{"compound": "double perovskite CoFeLa₂O₆", "space_group": "R-3", "method": "r²SCAN", "remark": "doubtful", "harmonic mean of the directional hole effective masses [m₀]": 3.426}
{"compound": "Cu₂O₄SiZn", "space_group": "C2/m", "method": "SCAN+rVV10", "remark": "doubtful", "harmonic mean of the directional hole effective masses [m₀]": 2.119}
{"compound": "Pb₃SeSn₂Te₄", "space_group": "Imm2", "method": "DFT-LDA", "remark": "doubtful: the gap is so narrow that the bands may be inverted", "harmonic mean of the directional hole effective masses [m₀]": 0.083}
{"compound": "AuCuS₃Se", "space_group": "P2₁/m", "method": "r²SCAN+rVV10", "harmonic mean of the directional hole effective masses [m₀]": 1.092}
{"compound": "Cl₄Sc₄SeTe₃", "space_group": "Fmm2", "method": "SG4", "remark": "doubtful", "harmonic mean of the directional hole effective masses [m₀]": 0.346}
{"compound": "BiLaNi", "space_group": "F-43m", "method": "r²SCAN", "harmonic mean of the directional hole effective masses [m₀]": 0.172}
{"compound": "HgSe", "space_group": "Pnma", "method": "rev-vdW-DF2", "remark": "doubtful: the gap is so narrow that the bands may be inverted", "harmonic mean of the directional hole effective masses [m₀]": 0.118, "measured": "HgSe (zinc blende, F-43m): hole mass = 0.78 m_e (single value)"}
{"compound": "Mg3ZnBi2Sb2N8", "space_group": "P1", "method": "r²SCAN", "remark": "doubtful", "harmonic mean of the directional hole effective masses [m₀]": 0.947}
{"compound": "AgSnTe₃Y", "space_group": "P2₁/m", "method": "GGA-PBEsol", "harmonic mean of the directional hole effective masses [m₀]": 0.368, "Voigt–Reuss–Hill shear modulus [GPa]": 19.99, "Young's modulus (Voigt–Reuss–Hill average) [GPa]": 52.08, "ν_VRH": 0.303, "longitudinal sound velocity v_l (polycrystalline) [km/s]": 3.259}
{"compound": "Li8Be4SnGe3", "space_group": "P-43m", "method": "HSEsol", "harmonic mean of the directional hole effective masses [m₀]": 0.114}
{"compound": "NaRbS₂Zn", "space_group": "C2/c", "method": "r²SCAN+SOC", "harmonic mean of the directional hole effective masses [m₀]": 1.013}
{"compound": "HgS₂SeZn₂", "space_group": "P3m1", "method": "r²SCAN+SOC", "harmonic mean of the directional hole effective masses [m₀]": 0.272}